Sc<sub>4</sub>SbS<sub>3</sub> (P6<sub>3</sub>/mmc), neutral scandium antisite on the antimony site, supercell size: 48 atoms by r²SCAN → average nearest-neighbor outward relaxation at the defect site 0.176 Å, largest atomic shift in the host crystal 0.214 Å